Computed values

Crystal, Case, Method, Remark, ETS relative to the separated reactants [eV], Ea from the adsorbed state [eV], "Change in transition-state energy due to the inhibitor (inhibited − uninhibited, most favorable site on each) [eV]", "Reaction energy before product desorption, relative to the separated reactants [eV]"
clean Ru(0001) surface, "reaction Hf(OtBu)4 → C16H35HfO4* + H* (by C-H scission; Hf(OtBu)4 = tetrakis(tert-butoxo)hafnium) at a full inhibitor layer of acetylacetone (enol) (bound by Hacac → C5H7O2* + ½ H2; 2.5 per nm²), less one molecule per cell,, 1.57 nm² cell", rev-vdW-DF2//r2SCAN+rVV10, not checked against measurements, 0.08, 1.13, 1.62, -0.71